First-principles data

r2SCAN+rVV10 gives planar-constrained hexagonal h-Al0.67Sc0.33N with 8.33% of the cations replaced by Ga (on a wurtzite-phase (0001) template at +3% epitaxial strain, single quasirandom Al28Sc16Ga4N48 supercell) (remark: not checked against measurements) an energy relative to the wurtzite film of 82.5 meV per formula unit. PBE0-D3(BJ)//ωB97X-D3(BJ) gives the reactant complex of the gas-phase reaction MoOF4 + SiF(OH)(OSiH3)2 → MoO(OSiF(OSiH3)2)F3 + HF (singlet; second reactant: a molecular model of a silanol beside a fluoride; surface modeled: silica) (remark: not checked against measurements) a ΔH(298 K) relative to separated reactants of -64.3 kJ/mol. scalar-relativistic Hartree-Fock predicts that an isolated pair of neutral S and Se atoms (lowest electronic state found, head-on collision, by centre-of-mass energy) (remark: not checked against measurements) has a closest-approach distance at 1000 eV of 0.515 Å and a closest-approach distance at 3000 eV of 0.3394 Å. HSE06 on r2SCAN geometries predicts that a Zn atom (neighbours O at 1.94, 1.95 and 2.01 Å; nearest metal Ga at 2.90 Å; 1.91 Å from the defect) at an O vacancy (charge +1; the missing O was bonded to 2 Ga and 2 Zn; nearest metals Ga at 1.6 Å, Zn at 1.9 Å, Zn at 2.4 Å, Ga at 2.4 Å and Zn at 3.5 Å) in amorphous InGaZnO4 (remark: not checked against measurements; a learned potential made the glass; the isotropic part lacks core polarization; this form is never the stable one in HSE06) has an isotropic ⁶⁷Zn hyperfine coupling constant of 204 MHz, a ⁶⁷Zn HFC tensor principal value of least magnitude of 193 MHz, a ⁶⁷Zn HFC tensor principal value of intermediate magnitude of 196 MHz and a principal ⁶⁷Zn HFCC (largest in magnitude) of 222 MHz. non-spin-polarized r2SCAN+rVV10//rev-vdW-DF2 predicts that the reaction SiI2OH* → SiI2* + OH* on CsCl-type RuSi(110) (remark: the same calculation in rev-vdW-DF2 missed its lab check; these minima needn't be the lowest) has a forward barrier height from the neighboring reactant-side minimum to the saddle point of 1.203 eV and a reverse reaction barrier, Eb,rev, from the minimum reached by downhill relaxation from the TS to the product side of 0.145 eV. r2SCAN+rVV10 gives the reaction Ru(dmpd)2 → C14H21Ru* + H* (by C-H scission; Ru(dmpd)2 = bis(2,4-dimethylpentadienyl)ruthenium) at a full inhibitor layer of (dimethylamino)trimethylsilane (bound by SiMe3(NMe2) → SiC5H14N* + ½ H2; 1.9 per nm²), less one molecule per cell, on clean Ru(0001) (1.57 nm² of surface per supercell) (remark: the inhibitors move aside, over an unknown barrier) a Bader charge on the reacting Ru atom in the transition state of 0.10 e, a Bader charge on the reacting C atom in the transition state of -0.31 e and a Bader charge on the reacting H atom in the transition state of -0.06 e. HSE06 ΔSCF on r2SCAN+rVV10 geometries predicts that an N atom (in a molecule with no bond to the surface; bonded to 2 C; accepting an H bond from O) of intact adsorbed pyridine on amorphous SiO2 with 4.1 OH groups/nm² (adsorbed at a surface density of 0.69 × 10¹⁴ per cm²) (remark: not checked against measurements; one small patch, and a learned potential made the glass; the surface is metastable, as it has a lower form) has a core-level N 1s binding-energy shift (relative to N bonded to 2 C in gaseous pyridine) of 0.40 eV. r2SCAN gives a Ga atom (bonded to 4 O; 3.82 Å from the defect) at interstitial H (charge +1; as a hydroxyl; nearest metals Zn at 2.3 Å, In at 2.5 Å, Zn at 2.6 Å, In at 2.7 Å and Zn at 3.2 Å) in amorphous In-Ga-Zn oxide (In:Ga:Zn = 1:1:2) (remark: not checked against measurements; a learned potential made the glass; without the cell's charged background, about 0.2 eV higher per unit of positive charge; with the core hole its sign may differ) a ΔEB(Ga 1s, initial state) with respect to the pristine-film Ga average of 0.07 eV and an initial-state chemical shift of the Ga 1s XPS binding energy from the same atom's defect-free value of 0.03 eV. RPBE on r2SCAN geometries predicts that solute Ti atoms in MoSi2 (space group I4/mmm, no. 139) (Δμi ≤ 0 and vacancy E_f ≥ 0 as the only bounds on the rich limits, no limits from other compounds) (remark: not checked against measurements; may not be converged with the cell's size; this route is in doubt) has an activation energy for interstitial diffusion at equilibrium under Mo-rich conditions, referenced to the most stable site of 6.46 eV and an activation energy for interstitial diffusion at equilibrium under Si-rich conditions, referenced to the most stable site of 7.71 eV. PBE0-D3(BJ)//ωB97X-D3(BJ) predicts that the gas-phase dissociative electron attachment e⁻ + Si(iBu)Cl3 → Si(iBu)Cl2 + Cl⁻ (remark: not checked against measurements) has a thermodynamic threshold energy at 0 K of 1.13 eV. PBEsol ΔSCF on HSE06 geometries predicts that the mean line of the regular In atoms inside the amorphous InGa3Zn2O8 in a stack of amorphous InGa3Zn2O8 with an amorphous HfO2 overlayer (remark: one small model of the interface) has an In 3d binding energy relative to gas-phase InCl3 (solid referenced to the valence band maximum of amorphous InGa3Zn2O8, gas to the vacuum level) of -10.19 eV. HSE06 on r2SCAN geometries gives an O atom (bonded to 4 Zn; 2.83 Å from the defect) at an O vacancy holding one H (charge -1; as H on metal; the missing O was bonded to 4 Zn; nearest metals Zn at 1.7 Å, Zn at 2.1 Å, Zn at 2.2 Å, Zn at 2.7 Å and Ga at 3.1 Å) in amorphous Ga-Zn oxide (Ga:Zn = 1:5) (remark: such values missed their lab check; a learned potential made the glass; it may ionize in a larger cell; metals trap two of the electrons, and in HSE06 such forms are almost never as stable as charge +1) an electric quadrupole coupling constant C_Q of the O-17 nucleus of 5.07 MHz. optB88-vdW//rev-vdW-DF2 gives the surface reaction SiF3I* → SiF2I* + F* on the Ni-terminated δ-Ni2Si(100) surface (axes b < a < c) (remark: not checked against measurements; a bond is so stretched that an adsorbate may be little more than its pieces) a reaction energy with each species adsorbed separately of -0.71 eV. r2SCAN predicts that Rh self-diffusion along the Σ3 (111)[1-10] symmetric tilt grain boundary in fcc Rh (remark: this method missed its lab check) has a migration activation energy of Rh monovacancies along [1-10] of 1.65 eV, a migration activation energy of Rh monovacancies along [11-2] of 1.65 eV, a Rh SIA migration energy along [1-10] of 0.37 eV and a Rh SIA migration energy along [11-2] of 0.37 eV. rev-vdW-DF2//r2SCAN+rVV10 gives the reaction N-H* + HfCp(OMe)3 → N-Hf(C5H5)(OMe)2* + MeOH (HfCp(OMe)3 = (cyclopentadienyl)trimethoxohafnium) on non-crystalline Si3N4 with 4.3 surface NH2 and 4.3 surface NH per square nanometer (1.16 nm² of surface per supercell) (remark: r2SCAN+rVV10 missed its lab check on barriers; its edge-sharing tetrahedra may be unusually reactive; one patch of a glass that a learned potential made; the slab has a lower form) an activation energy from the adsorbed state of 0.65 eV and an ETS − E(separated reactants) of -0.38 eV. rev-vdW-DF2 predicts that the band of the Si-Cl stretch of Cl bonded to Si (mixed with the motion of the slab's own bonds; one mode per cell) at the reacting site before the step Cl* + H* → HCl(g) (at the two atoms of one dimer (Si-Cl and Si-H)) on otherwise clean Si(001)-2×1 (2.4 nm² cell) (remark: not checked against measurements) has an absolute IR intensity A per cell (E-field perpendicular to the surface) of 21 km/mol. ωB97M-V/C-PCM//B3LYP-D4 with no outer waters and a literature proton hydration energy predicts that the aqueous deprotonation reaction [Al(C3H2O4)(H2O)4]⁺ → [Al(C3H2O4)(OH)(H2O)3] + H⁺ (ligand, in any protonation state: malonate) (remark: the same calculation in ωB97M-V/SMD missed its lab check) has an acid dissociation exponent at 25 °C of -2.0. RPBE//rev-vdW-DF2 gives CH2NH* → CH2* + NH* on Al-terminated Al3Ti(110) (remark: not checked against measurements) a reaction energy with each species adsorbed separately of -0.97 eV. HSE06 ΔSCF on r2SCAN geometries predicts that a Sb substitutional on Zr (Sb_Zr) in monoclinic ZrO2 (charge -1, atom: O with 3 Zr at 2.12 to 2.20 Å and 1 Sb at 2.60 Å, 2.6 Å from the defect) (remark: such values missed their lab check) has an O 1s binding energy shift with respect to the corresponding site in the pristine bulk of -0.71 eV and an O 1s core-level binding energy shift relative to the average over O sites in the perfect crystal of -0.46 eV. ωB97M-V//ωB97X-D3(BJ) gives the gas-phase dissociation ZnCl(O2CH)⁻ → ZnCl⁻ + O2CH (remark: not checked against measurements) a dissociation energy D_0 of 3.26 eV. PBEsol on r2SCAN geometries predicts that Ti_Ta in a-Ta4N (site-averaged) (remark: not checked against measurements; a learned potential made the glass; some hops end in hardly any well; sites were chosen for an easy hop of the host's atom) has a jump barrier into an adjacent tantalum vacancy of 0.63 eV and an activation energy offset from tantalum self-diffusion by vacancy hopping (migration energy difference minus vacancy binding energy) of -0.20 eV. HSE06 ΔSCF on r2SCAN geometries predicts that a Zn atom (with a share of the trapped electrons; neighbours O at 1.99 and 2.01 Å; nearest metal Ga at 2.41 Å; 2.21 Å from the defect) at an O vacancy holding one H (charge -1; as H on metal; the missing O was bonded to 2 Ga and 2 Zn; nearest metals Zn at 1.9 Å, Ga at 2.1 Å, Ga at 2.1 Å, Zn at 2.2 Å and Zn at 3.2 Å) in amorphous Ga-Zn oxide (Ga:Zn = 1:1) (remark: not checked against measurements; a learned potential made the glass; metals trap two of the electrons, and in HSE06 such forms are almost never as stable as charge +1; without the cell's charged background, about 0.2 eV higher per unit of positive charge) has a ΔEB(Zn 2p) with respect to the pristine-film Zn average of 0.21 eV. HSE06 predicts that N in an interstitial position (N_i) in 3C-SiC (3C polytype, charge +2, spin 1/2, about C2v symmetry, nucleus: C with 1 N at 1.26 Å and 2 Si at 1.89 Å, 1.26 Å from the atom with the most spin) has an isotropic HFCC for ¹³C of -28.2 MHz, a ¹³C anisotropic hyperfine parameter b (A∥ = a + 2b) of 20.7 MHz, a ∫(ρ↑ − ρ↓) dV over the atom's Voronoi cell of 0.152 electrons, a s-orbital spin population in the atom's PAW sphere of -0.001 electrons and a net p-electron spin within the atom's projector augmented-wave sphere of 0.082 electrons. B2GP-PLYP-D3(BJ)//ωB97X-D3(BJ) predicts that the gas-phase dissociative ionization e⁻ + IrCp(cod) → Ir(cod)⁺ + Cp + 2 e⁻ (cod: 1,5-cyclooctadiene) (remark: not checked against measurements) has a thermodynamic threshold energy at 0 K of 11.00 eV.